BeB$_{2}$S$_{4}$ [I$\bar{4}$, no. 82] | r2SCAN | density 2.66 g/cm³ | cohesive energy 4.67 eV/atom
SnAlBa$_{3}$F$_{5}$ [R3m, no. 160] | r2SCAN | density 4.95 g/cm³ | cohesive energy 4.87 eV/atom
Pt$_{5}$Cs [P6/mmm, no. 191] | PBE | density 15.15 g/cm³ | energy above competing phases 91 meV/atom | cohesive energy 4.65 eV/atom | states at Fermi level 0.98 per eV per atom
TmTlTe$_{2}$ [R$\bar{3}$m, no. 166] | r²SCAN+rVV10 | density 7.86 g/cm³ | energy above competing phases -50 meV/atom [measured: density 7.58 g/cm³ (α-NaFeO2 type, X-ray density)]
WNb$_{4}$Te$_{2}$S$_{2}$ [Cm, no. 8] | r²SCAN+rVV10 | density 8.70 g/cm³ | energy above competing phases 196 meV/atom | cohesive energy 5.74 eV/atom | states at Fermi level 0.54 per eV per atom
ThGeSe [I4/mmm, no. 139] | r²SCAN+rVV10 | density 8.86 g/cm³ | energy above competing phases -106 meV/atom | cohesive energy 5.84 eV/atom | states at Fermi level 0.17 per eV per atom [measured: ThGeSe (P4/nmm): density 8.91 g/cm³ (from X-ray cell)]
Ga$_{5}$ZnLa$_{3}$Sr [Amm2, no. 38] | r2SCAN | density 5.83 g/cm³ | cohesive energy 3.57 eV/atom | states at Fermi level 0.557 per eV per atom
Sr2Al6O11 [Pnnm] | r2SCAN | density 3.79 g/cm³ | energy above competing phases -3 meV/atom | cohesive energy 6.30 eV/atom